Simulation summary

crystal & symmetry & functional & ε$_1$ at 633 nm & imaginary permittivity ε″ at 633 nm \\
\hline
Sr$_2$Pd$_4$PtSb$_3$ & P$\bar{4}$m2 & DFT (r2SCAN) & -6.5 & 15 \\
Rh$_4$PtZn$_5$ & P4/mmm & DFT (r2SCAN) & -1.6 & 15 \\
Pd$_5$AgAs & P4/mmm & DFT (r2SCAN) & -5.0 & 16 \\
Nb$_{10}$Sn$_7$ & P$\bar{3}$1m & DFT (r2SCAN) & 2.3 & 20 \\
Sc8Si3Te4S & R-3m & DFT (r2SCAN) & 3.9 & 14 \\
Rh$_3$Cu$_2$Sb & P$\bar{3}$m1 & DFT (r2SCAN) & -0.39 & 21 \\
YScBiTe & R3m & r²SCAN+rVV10 & 8.0 & 12 \\
La$_3$Au$_8$Sn$_3$ & Immm & DFT (r2SCAN) & -11 & 18 \\
Li$_2$AuGa & F$\bar{4}$3m & DFT (r2SCAN) & -16 & 3.8 \\
V$_6$CrFe$_2$ & P$\bar{3}$m1 & DFT (r2SCAN) & -1.3 & 29 \\
SrIn$_4$Sn$_4$ & P4$_2$/nmc & DFT (r2SCAN) & -26 & 35 \\
Y$_2$PtGa$_3$ & Fmmm & DFT (r2SCAN) & -0.86 & 18 \\
AgGaSn$_3$ & C2/m & DFT (r2SCAN) & -15 & 28 \\
SrIrPd$_2$Ga$_4$ & R$\bar{3}$m & DFT (r2SCAN) & -1.0 & 12 \\
CaBe2Ge2-type YIr$_2$Si$_2$ & - & DFT (r2SCAN) & -0.91 & 17 \\
Ta$_3$Nb$_2$Ir & Cmmm & DFT (r2SCAN) & -4.5 & 28 \\